DFT results

DFT-HSE06 run on O vacancy near the interface of SiO2 on both polar faces of 4H-SiC, 5.2 Å into the amorphous SiO2 from interface 1, the Si face, (0001), of 4H-SiC against SiO2, total charge 0, reaction: Si-Si + NH3 → Si-NH2 + H-Si (remark: one path at one site in one model; an end point may not be fully relaxed; not checked against measurements) finished: energy of the transition state relative to the neutral site alone and NH3 in the gas = 1.03 eV, energy of the final state relative to the neutral site alone and NH3 in the gas = -1.26 eV